Simulation summary

* CsHTe (space group No. 11), at 1 GPa: DD-r2SCANH computed E_g 3.03 eV
* Zn2WZr5 (space group No. 139), -2% biaxial strain in the (110) plane: hybrid DFT (HSE06) computed E_g 0.00 eV